Calculated properties

Compound	Symmetry	Theory	Binding energy per atom relative to free atoms [eV per atom]
YNiGe3	Cmmm	DFT (r2SCAN)	4.68
IrGe	Pnma	r²SCAN+rVV10	6.16